rev-vdW-DF2//r²SCAN+rVV10 gives the reaction O-ZrCl3* + H2O → O-ZrCl2(OH)* + HCl (co-reactant's ligand exchange; following O-H* + ZrCl4 → O-ZrCl3* + HCl; the grafted Zr is bonded to two O and one OH of the surface) on monoclinic HfO2(-111) bearing 2.3 terminal OH and 2.3 bridging OH per nm² (hydroxylated) (1.31 nm² supercell) (remark: r2SCAN+rVV10 missed its lab check on barriers; a higher saddle may lie on the way; the barrier may be largely the molecule's release from another site) a reaction barrier with respect to the adsorbed initial state of 1.52 eV, an energy of the transition state with respect to the infinitely separated reactants of 0.19 eV, a back-reaction barrier from the surface-bound products of 0.37 eV and an overall kinetic barrier (largest E_later − E_earlier over all pairs of states, counting desorption) of 1.66 eV.
rev-vdW-DF2//r²SCAN+rVV10 gives the etch step (*Ge)2Ge(OH)2 + H2O(g) + NH3(g) → (*Ge)Ge(OH)3 + *GeH + NH3(g) (H2O breaking the Ge-Ge back bond, with NH3 as the proton's relay; once the site has reacted with 1 H2O) on Ge(111) surface with each topmost Ge atom bonded to one H atom (1.25 nm² surface cell) (remark: r2SCAN+rVV10 missed its lab check on barriers; a higher saddle may lie on the way; the saddle covers only a later part of the step) an activation energy E_a with respect to the adsorbed reactant state of 1.84 eV and an E_TS (relative to separated reactants) of 0.90 eV.
rev-vdW-DF2//r²SCAN+rVV10 gives the etch step (*O)SnF3 + H2O(g) → *OH + SnF3(OH)(g) (H2O breaking the last Sn-O back bond; once the site has reacted with 2 HF; Sn in place of the reacting Si atom; the site also has a dative bond to *OH) on α-cristobalite SiO2(101) with 4.9 single silanols per nm² (1.63 nm² cell) (remark: r2SCAN+rVV10 missed its lab check on barriers; a higher saddle may lie on the way; other bonds change too; the saddle may be that of another motion) an activation energy E_a with respect to the adsorbed reactant state of 0.81 eV, an E_TS (relative to separated reactants) of -0.17 eV and a back-reaction barrier from an intermediate of 0.53 eV.
RPBE//r²SCAN+rVV10 gives the etch step (*Si)2SiBr2 + Cl(g) → (*Si)SiBr2Cl + *Si• (Cl• breaking the Si-Si back bond; once the site has reacted with 1 Br2) on Si(100)-(2×1), with one Br on each dimer atom (1.18 nm² cell) (remark: r2SCAN+rVV10 missed its lab check on barriers; includes the strain of a crowded layer; its electronic state is in doubt; one ligand starts as a bridge to another atom; other bonds change too; semilocal DFT tends to lower or remove radicals' barriers) an energy barrier from the adsorbed state of 0.61 eV and an activation energy of the reverse reaction of 1.67 eV.
r²SCAN+rVV10 predicts that the reaction AlMe2* → AlMe* + Me* (further dissociation; following AlMe3 → AlMe2* + Me*; the grafted Al is bonded to one N of the surface) on adsorbate-free TiN(100) (1.16 nm² surface cell) (remark: not checked against measurements; its electronic state is in doubt; the saddle may be that of another motion) has an energy barrier of 1.33 eV and an activation energy of the reverse reaction of 0.46 eV.
RPBE//r²SCAN+rVV10 gives the reaction O-H* + GeF4 → O-GeF3* + HF (first ligand exchange) on hydroxylated α-Al2O3 (0001) with a bridging OH density of 15.3 nm⁻² (1.37 nm² supercell) (remark: r2SCAN+rVV10 missed its lab check on barriers) an energy barrier, largest rise from a minimum to a saddle point of 0.33 eV, an energy of the transition state with respect to the infinitely separated reactants of 0.11 eV and an activation energy of the back reaction from an intermediate of 0.24 eV.
HSE06-D3(BJ)//r²SCAN+rVV10 with a CCSD(T) cluster correction gives the etch step (*N)SiF3 + H2O(g) → *NH + SiF3(OH)(g) (H2O breaking the last Si-N back bond; once the site has reacted with 2 HF; the site also has a dative bond to *NH2) on β-Si3N4(10-10) (NH2: 4.5 nm⁻², NH: 4.5 nm⁻²) (1.32 nm² surface cell) (remark: r2SCAN+rVV10 missed its lab check on barriers; a higher saddle may lie on the way) an activation energy E_a with respect to the adsorbed reactant state of 0.94 eV and an E_TS (relative to separated reactants) of 0.34 eV.
rev-vdW-DF2//r²SCAN+rVV10 gives the reaction Te(C2H5)2(g) → TeC2H5* + C2H5* (dissociative adsorption; TeC2H5 goes to the Ga atom and C2H5 to the P atom) at two bonded surface atoms (bare Ga and bare P) on pristine GaP(110) (1.25 nm² supercell) (remark: r2SCAN+rVV10 missed its lab check on barriers) a reaction barrier with respect to the adsorbed initial state of 1.74 eV, an energy of the transition state with respect to the infinitely separated reactants of 0.34 eV and an activation barrier for the reverse reaction of 2.14 eV.